First-principles data

- Th4SiGe3Se4 (space group C2/m): PBEsol (remark: doubtful: the cell and its end members may not have kept one structure) mixing energy relative to ThSiSe and ThGeSe in the I4/mmm structure 1.681 meV per atom